Computed values

[r2SCAN ΔSCF on r2SCAN+rVV10 geometries] chlorinated α-Al2O3(0001), with 5.1 terminal Cl and 5.1 bridging OH per nm², surface Al atom (bonded to 3 O and Cl, and to N of the adsorbate; 1.9 Å below the adsorbate-free surface's top heavy atom) beside the adsorbed product of the step O-H* + SiH2(NEt2)2 → O-SiH2(NEt2)* + HNEt2, coverage 0.73 × 10¹⁴ cm⁻² (remark: its lab check passed, but had no case like this; the product may have lower forms): Al 2p3/2 CLS relative to the substrate component = -0.31 eV, initial-state term of ΔEB(Al 2p3/2) relative to the substrate line = -0.28 eV, final-state contribution to the Al 2p3/2 core-level shift relative to the substrate peak = -0.03 eV
[PBEsol ΔSCF on r2SCAN+rVV10 geometries] bare AlN(10-10) surface, surface Al atom (bonded to 3 N, and to N of the adsorbate; 0.1 Å above the adsorbate-free surface's top heavy atom) beside reacted HfCp(NMe2)3 (split into C9H17HfN2 (on Al and N) and C2H6N (on Al)), coverage 0.59 × 10¹⁴ cm⁻² (remark: its lab check passed, but had no case like this; other products may be lower): Al 2p3/2 CLS relative to the substrate component = -0.27 eV
[PBEsol ΔSCF on r2SCAN+rVV10 geometries] bare monoclinic HfO2(001), Al atom (in C4H10Al; bonded to 2 C, and to 2 O of the surface) of reacted AlEt3 (split into C4H10Al (on Hf and O) and C2H5 (on Hf)), coverage 0.95 per nm² (remark: not checked against measurements; the surface is metastable, as it has a lower form; other products may be lower): ΔBE(Al 2p3/2) relative to Al bound to 3 C in TEAl vapor = -0.44 eV